formula  system  functional  remark  result
β-Si3N4(0001) with surface densities of 6.0 nm⁻² for NH2 and 6.0 nm⁻² for NH  band of the wag of NH2 bonded to Hf and Si (one mode per cell) at the reacting site after the step N-H* + Hf(NMe2)4 → N-Hf(NMe2)3* + HNMe2, 1.5 nm² per periodic cell  r²SCAN+rVV10  such values missed their lab check in r2SCAN+rVV10; the product may have lower forms  harmonic wavenumber 835 1/cm
one added water molecule (whole or as two hydroxyls) in amorphous In-Ga-Zn oxide (In:Ga:Zn = 4:2:3)  at a site beside a void where it rests at charge 0 as two hydroxyls, with O bonded to Zn at 2.12 Å, In at 2.18 Å, In at 2.21 Å, and O bonded to In at 2.19 Å, In at 2.25 Å, In at 2.43 Å, Fermi level at the conduction band minimum, against water vapour  HSE06  a learned potential made the glass; not checked against measurements, and a related check on crystals missed; without dispersion; one site in one model  formation energy in charge state 0 -0.91 eV
yttrium–gallium co-doped tetragonal Hf0.5Zr0.5O2 (P42/nmc), on 6.25% and 6.25% of cation sites respectively, with 3.12% of O sites vacant as compensation  zero pressure, one Hf14Zr14Y2Ga2O62 SQS  r²SCAN+rVV10  this method missed its lab check  ΔE vs. Pca2_1 -25.2 meV per formula unit
initially bare TiN(111), ending in Ti, after replacing 6.5 N per nm² by 3 Cl each  reaction N(surface) + 3/2 Cl2(g) → 3 Cl(surface) + 1/2 N2(g), 0.93 nm² slab cell  RPBE//r²SCAN+rVV10  not checked against measurements; a rebuilt layer, which a real surface needn't reach; its electronic state is in doubt; r2SCAN+rVV10's magnetism here may be an artefact; the slab may be too thin  mean reaction energy between zero coverage and this coverage -3.70 eV
pair of neutral He and B atoms in vacuum  lowest state found, E(AB) − E(A) − E(B)  scalar-relativistic MP2  not checked against measurements  interaction energy at a separation of 0.25 Å 217.3 eV; interaction energy at a separation of 0.3 Å 153.3 eV; interaction energy at a separation of 0.35 Å 109.9 eV; interaction energy at a separation of 0.4 Å 79.64 eV; interaction energy at a separation of 0.45 Å 58.19 eV; interaction energy at a separation of 0.5 Å 42.83 eV
InGaZnO4 in a low-density amorphous state at 5.24 g/cm³  In atom (neighbours O at 2.13, 2.13, 2.14, 2.15, 2.34 and 2.35 Å; nearest metal Zn at 2.97 Å; 4.88 Å from the defect) at an O vacancy (charge +1; the missing O was bonded to 2 Ga and 1 Zn; nearest metals Ga at 1.8 Å, Zn at 2.1 Å, Ga at 2.5 Å, In at 3.4 Å and In at 3.7 Å)  HSE06 on r²SCAN geometries  a learned potential made the glass; this form is never the stable one in HSE06  local s spin magnetization inside the PAW sphere 0.002 electrons; np↑ − np↓ within the atomic PAW sphere 0.001 electrons; on-site d spin population (PAW sphere) 0.000 electrons
H-covered Si0.5Ge0.5(100) surface (2×1, 1 H on each dimer atom)  etch step (*Ge)SiH3 → *GeH + SiH2(g) (SiH2 leaving; once the site has reacted with 2 H2), initial-state bond distances at the Si site: 1.48, 1.48 and 1.49 Å to H, 2.39 Å to Ge, with two of these bonds (1.48, 2.39 Å) breaking, surface cell of 1.22 nm²  RPBE//r²SCAN+rVV10  r2SCAN+rVV10 missed its lab check on barriers; a lower path may exist; may include the relief of strain in an etched pit; no saddle was found; one random arrangement of the alloy  energy barrier 2.22 eV
gas-phase dissociative electron attachment e⁻ + ZnMe(CF3) → ZnMe + CF3⁻  -  r²SCAN-D4//ωB97X-D3(BJ)  not checked against measurements  thermodynamic energy threshold E_thr at 0 K 1.48 eV